Simulation summary

We ran scalar-relativistic PBE0 on the Cl + Y system (two neutral atoms in free space) (pair energy minus the sum of the isolated-atom energies, lowest state found) (remark: not checked against measurements) and found that its interaction energy ΔE_int at 1.8 Å is -0.084 eV, its interaction energy ΔE_int at 2 Å is -3.599 eV and its interaction energy ΔE_int at 2.2 Å is -4.941 eV.
We ran scalar-relativistic MP2 on the Ti + W system (two neutral atoms in free space) (pair energy minus the sum of the isolated-atom energies, lowest state found) (remark: not checked against measurements) and found that its interaction energy ΔE_int at 0.9 Å is 207.0 eV.
When an isolated pair of neutral Ar and Co atoms (lowest electronic state found, relative to the separate atoms) is calculated with scalar-relativistic Hartree-Fock (remark: not checked against measurements), the interaction energy ΔE_int at 0.5 Å is 939.4 eV, the interaction energy ΔE_int at 0.6 Å is 529.1 eV, the interaction energy ΔE_int at 0.7 Å is 291.2 eV, the interaction energy ΔE_int at 0.8 Å is 169.9 eV, the interaction energy ΔE_int at 0.9 Å is 106.8 eV and the interaction energy ΔE_int at 1 Å is 71.79 eV.
We ran scalar-relativistic r²SCAN on an isolated neutral Cr–Cr atom pair (pair energy minus the sum of the isolated-atom energies, lowest state found) (remark: not checked against measurements) and found that its interaction energy ΔE_int at 1.1 Å is 25.36 eV, its interaction energy ΔE_int at 1.2 Å is 12.62 eV, its interaction energy ΔE_int at 1.3 Å is 5.719 eV, its interaction energy ΔE_int at 1.4 Å is 2.372 eV, its interaction energy ΔE_int at 1.5 Å is 0.841 eV and its interaction energy ΔE_int at 1.6 Å is 0.123 eV.
We ran scalar-relativistic ωB97M-V on the Cr + Lu system (two neutral atoms in free space) (pair energy minus the sum of the isolated-atom energies, lowest state found) (remark: not checked against measurements) and found that its interaction energy ΔE_int at 2.2 Å is 0.288 eV and its interaction energy ΔE_int at 2.4 Å is -0.368 eV.
We ran scalar-relativistic Hartree-Fock on the Nb + Te system (two neutral atoms in free space) (pair energy minus the sum of the isolated-atom energies, lowest state found) (remark: not checked against measurements) and found that its interaction energy ΔE_int at 0.35 Å is 8377.3 eV, its interaction energy ΔE_int at 0.4 Å is 5750.1 eV, its interaction energy ΔE_int at 0.45 Å is 4126.1 eV, its interaction energy ΔE_int at 0.5 Å is 3067.6 eV, its interaction energy ΔE_int at 0.6 Å is 1777.2 eV and its interaction energy ΔE_int at 0.7 Å is 1039.0 eV.
We ran scalar-relativistic LDA on the Cd + Ba system (two neutral atoms in free space) (pair energy minus the sum of the isolated-atom energies, lowest state found) (remark: not checked against measurements) and found that its interaction energy ΔE_int at 0.35 Å is 9622.8 eV, its interaction energy ΔE_int at 0.4 Å is 6719.7 eV, its interaction energy ΔE_int at 0.45 Å is 4840.5 eV, its interaction energy ΔE_int at 0.5 Å is 3566.7 eV, its interaction energy ΔE_int at 0.6 Å is 1989.4 eV and its interaction energy ΔE_int at 0.7 Å is 1164.4 eV.
We ran scalar-relativistic ωB97M-V on the Se + Y system (two neutral atoms in free space) (pair energy minus the sum of the isolated-atom energies, lowest state found) (remark: not checked against measurements) and found that its interaction energy ΔE_int at 0.7 Å is 647.2 eV, its interaction energy ΔE_int at 0.8 Å is 397.6 eV, its interaction energy ΔE_int at 0.9 Å is 256.9 eV, its interaction energy ΔE_int at 1 Å is 170.2 eV, its interaction energy ΔE_int at 1.1 Å is 113.3 eV and its interaction energy ΔE_int at 1.2 Å is 75.59 eV.
When an isolated pair of neutral Co and Zr atoms (lowest electronic state found, relative to the separate atoms) is calculated with scalar-relativistic CCSD(T) (remark: not checked against measurements), the interaction energy ΔE_int at 0.8 Å is 292.0 eV, the interaction energy ΔE_int at 0.9 Å is 166.2 eV, the interaction energy ΔE_int at 1.3 Å is 17.18 eV, the interaction energy ΔE_int at 1.4 Å is 8.248 eV, the interaction energy ΔE_int at 1.5 Å is 3.286 eV and the interaction energy ΔE_int at 1.6 Å is 0.396 eV.
We ran scalar-relativistic LDA on the F + Mo system (two neutral atoms in free space) (pair energy minus the sum of the isolated-atom energies, lowest state found) (remark: not checked against measurements) and found that its interaction energy ΔE_int at 0.2 Å is 7207.2 eV, its interaction energy ΔE_int at 0.25 Å is 4502.0 eV, its interaction energy ΔE_int at 0.3 Å is 2933.0 eV, its interaction energy ΔE_int at 0.35 Å is 1991.4 eV, its interaction energy ΔE_int at 0.4 Å is 1405.8 eV and its interaction energy ΔE_int at 0.45 Å is 1024.6 eV.
We ran scalar-relativistic LDA on an isolated pair of neutral As and Cd atoms (lowest electronic state found, relative to the separate atoms) (remark: not checked against measurements) and found that its interaction energy ΔE_int at 1.3 Å is 43.48 eV, its interaction energy ΔE_int at 1.4 Å is 27.73 eV, its interaction energy ΔE_int at 1.5 Å is 17.61 eV, its interaction energy ΔE_int at 1.6 Å is 11.02 eV, its interaction energy ΔE_int at 1.8 Å is 3.856 eV and its interaction energy ΔE_int at 2 Å is 0.847 eV.
We ran scalar-relativistic ωB97M-V on the Na + Cd system (two neutral atoms in free space) (pair energy minus the sum of the isolated-atom energies, lowest state found) (remark: not checked against measurements) and found that its interaction energy ΔE_int at 0.2 Å is 9633.5 eV, its interaction energy ΔE_int at 0.25 Å is 5919.4 eV, its interaction energy ΔE_int at 0.3 Å is 3890.9 eV, its interaction energy ΔE_int at 0.35 Å is 2709.4 eV, its interaction energy ΔE_int at 0.4 Å is 1948.0 eV and its interaction energy ΔE_int at 0.45 Å is 1410.4 eV.
When the Kr + Ru system (two neutral atoms in free space) (pair energy minus the sum of the isolated-atom energies, lowest state found) is calculated with scalar-relativistic PBE0 (remark: not checked against measurements), the interaction energy ΔE_int at 2.4 Å is 0.795 eV, the interaction energy ΔE_int at 2.6 Å is 0.389 eV, the interaction energy ΔE_int at 2.8 Å is 0.196 eV, the interaction energy ΔE_int at 3 Å is 0.100 eV and the interaction energy ΔE_int at 3.25 Å is 0.041 eV.
When the B + Mg system (two neutral atoms in free space) (pair energy minus the sum of the isolated-atom energies, lowest state found) is calculated with scalar-relativistic MP2 (remark: not checked against measurements), the interaction energy ΔE_int at 0.7 Å is 69.92 eV, the interaction energy ΔE_int at 0.8 Å is 45.89 eV, the interaction energy ΔE_int at 0.9 Å is 31.86 eV, the interaction energy ΔE_int at 1 Å is 22.99 eV, the interaction energy ΔE_int at 1.1 Å is 16.85 eV and the interaction energy ΔE_int at 1.2 Å is 12.25 eV.
We ran scalar-relativistic LDA on the Mn + Kr system (two neutral atoms in free space) (pair energy minus the sum of the isolated-atom energies, lowest state found) (remark: not checked against measurements) and found that its interaction energy ΔE_int at 2 Å is 1.897 eV, its interaction energy ΔE_int at 2.2 Å is 0.870 eV, its interaction energy ΔE_int at 2.4 Å is 0.419 eV, its interaction energy ΔE_int at 2.6 Å is 0.202 eV, its interaction energy ΔE_int at 2.8 Å is 0.085 eV and its interaction energy ΔE_int at 3 Å is 0.016 eV.
When the P + As system (two neutral atoms in free space) (pair energy minus the sum of the isolated-atom energies, lowest state found) is calculated with scalar-relativistic MP2 (remark: not checked against measurements), the interaction energy ΔE_int at 1.1 Å is 52.64 eV, the interaction energy ΔE_int at 1.2 Å is 33.23 eV, the interaction energy ΔE_int at 1.3 Å is 19.69 eV, the interaction energy ΔE_int at 1.4 Å is 10.42 eV, the interaction energy ΔE_int at 1.5 Å is 4.273 eV and the interaction energy ΔE_int at 1.6 Å is 0.336 eV.